{"formula": "amorphous Si₃N₄ with 4.3 NH₂ and 4.3 NH per 100 Å² of surface", "case": "bis(cyclopentadienyl)cobalt adsorbed, A = 1.16 nm² per cell", "xc": "HSE06-D3(BJ)//r2SCAN+rVV10", "remark": "not checked against measurements; one patch of a glass that a learned potential made; the slab has a lower form", "E_ads of the molecule (negative = bound) [eV]": -0.79}
{"formula": "amorphous In-Ga-Zn oxide (In:Ga:Zn = 10:1:1)", "case": "metal atom (of those within 4 Å) whose 1s level changes most at interstitial H (charge +1)", "xc": "LAK on r2SCAN geometries", "remark": "such values missed their lab check, which had only other elements; a learned potential made the glass; some sites aren't minima in HSE06; some sites include a lasting rearrangement of the glass", "mean magnitude of the ¹¹⁵In quadrupolar coupling constant C_Q over 10 sites where that atom is In [MHz]": 193, "¹¹⁵In C_Q magnitude (min. of 10 In sites) [MHz]": 72, "unsigned quadrupolar coupling C_Q of the ¹¹⁵In nucleus, greatest value among 10 sites where the species is In [MHz]": 285, "spread (1 s.d.) in the absolute value of the nuclear quadrupole coupling constant C_Q of ¹¹⁵In among 10 sites where the atom is indium [MHz]": 78, "mean absolute nuclear quadrupole coupling constant C_Q of indium-115 across the 3 sites with 5 bonded oxygen neighbours [MHz]": 242, "mean absolute nuclear quadrupole coupling constant C_Q of indium-115 across the 6 sites with 6 bonded oxygen neighbours [MHz]": 163}
{"formula": "isolated neutral C–Hg diatomic system", "case": "lowest electronic state found, unrestricted calculation", "xc": "scalar-relativistic r2SCAN", "net number of unpaired electrons at 1.8 Å": 2, "net number of unpaired electrons at 2 Å": 2}
{"formula": "a-SiO₂ with OH coverage of 4.1 nm⁻²", "case": "S atom (in a molecule with no bond to the surface; bonded to H and C; accepting an H bond from O, donating an H bond to O) of intact adsorbed PhSH, surface coverage 0.69 nm⁻²", "xc": "HSE06 ΔSCF on r2SCAN+rVV10 geometries", "remark": "not checked against measurements; one small patch, and a learned potential made the glass; the surface is metastable, as it has a lower form", "core-level S 2p3/2 binding-energy shift (relative to S bonded to H and C in gaseous PhSH) [eV]": -0.32}